At the PET-OMat-S (machine-learned potential) level, GaO10Sb4V (Cm, No. 8) (-2.4% isotropic strain within the (001) plane) shows an elastic strain energy of 6.104 meV/atom and a mean in-plane normal stress in the tension-positive convention of -2.802 GPa.

According to SevenNet-0 (machine-learned potential), tantalum(V) oxide (Pmmn, No. 59) (-1.5% uniaxial strain parallel to [001]) has an elastic strain energy of 5.684 meV/atom and a stress along the uniaxial loading direction (positive for tension) of -9.560 GPa.

At the PET-OMat-S (machine-learned potential) level, ordered Sn0.25Si0.25Ge0.5 (P3m1, No. 156) (ε_biax = +1.6% in the (0001) plane, all other strains zero) shows an elastic strain energy of 5.167 meV/atom and a mean in-plane normal stress in the tension-positive convention of 1.968 GPa.

According to GFN1-xTB (tight binding), Al2Ga2NP3 (Pm, No. 6) (+1.5% shear, axes [010] and [001]) has an elastic strain energy of 0.506 meV/atom and a σ_shear of 0.550 GPa.

According to RPBE, WMoO4 (Cmmm) (+1.5% uniaxial strain along [010]) (remark: doubtful: it includes the strain energy of another functional's geometry) has an elastic strain energy of -0.091 meV/atom.

According to PBE, zinc-blende GaSb (F-43m) (+1.5% biaxial strain in the (110) plane, other dimensions held) has an elastic strain energy of 4.124 meV/atom and a mean in-plane normal stress in the tension-positive convention of 1.543 GPa.

According to PBE+D3(BJ), demicheleite-(Cl) (BiSCl) (Pnma) (+2% uniaxial strain along [010]) has an elastic strain energy of 1.542 meV/atom and a stress along the uniaxial loading direction (positive for tension) of 1.036 GPa.

According to PET-MAD-S 1.6 (machine-learned potential), Cu2GaSr (R-3m, No. 166) (+0.5% uniaxial strain parallel to [0001]) has an elastic strain energy of 0.103 meV/atom and a stress along the uniaxial loading direction (positive for tension) of 0.317 GPa.